## Lu4SnGeTe2 [I-4, #82]
MACE-MPA-0 (machine-learned potential) results
ΔE_f: -0.49 eV atom⁻¹

## ordered Cd0.8Zn0.2Te(100) surface [I-4, #82], film thickness 20.2 Å
r2SCAN results
EA: 4.22 eV

## SrMgPt2Zn [I-4m2], Ca substituting for Sr, 1 in 5
r2SCAN+SOC results
remark: doubtful: it includes the strain energy of another functional's geometry
energy of substitution: 0.01 eV

## MgY3Sc3Se8 [R-3m], neutral Sc-on-Se antisite (5-fold site), 30-atom cell
r2SCAN results
mean outward NN displacement Δr around the defect: -0.137 Å
maximum host-atom displacement: 0.394 Å

## Ba9In4 [P-1, #2], neutral In vacancy, 26-site supercell
HSE06 results
density of electronic states g(E) within roughly 0.4 eV on either side of the Fermi level: 0.938 states/eV per atom

## B11 TiAg [P4/nmm], (101) surface, 8.1 Å film
HSE06 results
computed band-gap energy: 0.00 eV

## Ti5Nb5Si6 [Cm], neutral Nb vacancy (next to 6 Nb, 5 Si and 4 Ti), 48-atom cell, from the pure elements
HSE06 results
remark: doubtful: it includes the strain energy of another functional's geometry
energy of formation: 3.42 eV

## WCo3 [Pmmn], (100) surface, 4.0 Å film
PBEsol+DMFT results
highest long-lived on-site d-electron moment in the paramagnetic (PM) phase: 0.467 μB
maximum equal-time d-shell moment: 1.529 μB
effective mass enhancement: 1.763

## CaIn3Bi2(001) surface [C2/c, #15], film thickness 4.5 Å
PBEsol results
computed band-gap energy: 0.00 eV

## Pb3S2Se(010) surface [P2_1/m, #11], film thickness 8.4 Å
HSE12s results
EA: 3.10 eV

## TaVMo8Si6 [C2], neutral Si vacancy (next to 8 Mo and 2 Si), 32-atom cell, from the pure elements
MS-B86bl results
remark: doubtful: it includes the strain energy of another functional's geometry
energy of formation: 2.33 eV

## ZrSnPtS6 [Cm, #8], 2D form, number of layers: 2
rVV10 results
electron effective mass m*: 1.56 mₑ

## Rb2PdAgF6 [I4/mmm, #139], neutral F vacancy (site 2 of 2), 30-site supercell
HSE06 results
remark: doubtful: the run may have ended in a false, metastable or unconverged electronic or spin state
density of electronic states g(E) within roughly 0.4 eV on either side of the Fermi level: 0.141 states/eV per atom

## Ru2PtCuAl2(010) surface [Cmmm, #65], film thickness 12.6 Å
PBEsol+DMFT results
highest long-lived on-site d-electron moment in the paramagnetic (PM) phase: 0.332 μB
maximum equal-time d-shell moment: 1.522 μB
effective mass enhancement: 1.285

## Mg5VO6 [C2/m, #12]
LDA+U+SOC results
magnetization M: 0.25 Bohr magnetons per atom

## AuCu7Sn8 [P-3m1], neutral Cu vacancy (site 2 of 4), 48-atom cell
optPBE-vdW results
density of electronic states g(E) within roughly 0.4 eV on either side of the Fermi level: 0.354 states/eV per atom

## Ti2AgCu3(11-20) surface [P3m1, #156], film thickness 8.1 Å
HSE06 results
density of electronic states g(E) within roughly 0.2 eV on either side of the Fermi level: 0.536 states/eV per atom

## ZnGa4As4S(11-20) surface [R3m, #160], film thickness 6.0 Å
r2SCAN results
surface energy: 0.71 J m⁻²

## TiPtAuCu(100) surface [I-4m2, #119], film thickness 7.8 Å
HSE06 results
density of electronic states g(E) within roughly 0.2 eV on either side of the Fermi level: 0.520 states/eV per atom

## Ca2PdAl3 [R-3m, #166]
r2SCAN results
lattice constant a: 5.552 Å
c: 13.55 Å

## ordered PbS0.75Se0.25 [P2_1/m, #11]
MACE-MPA-0 (machine-learned potential) results
mean atomic volume: 28.0 Å^3/atom

## In4PAs2Sb [I-42m], (100) surface, 15.4 Å film
LDA results
remark: doubtful: it includes the strain energy of another functional's geometry
surface energy: 0.98 J m⁻²

## HfAu2Zn, (110) film, about 9 Å thick
optPBE-vdW results
computed band-gap energy: 0.00 eV

## Cs2PoAt6 [Fm-3m, #225]
PBEsol results
Voigt-Reuss-Hill Poisson ratio ν_VRH: 0.308
longitudinal wave speed c_L in a polycrystal: 1.738 km s⁻¹
polycrystalline transverse sound velocity: 0.915 km s⁻¹
Θ_D (elastic): 84.12 K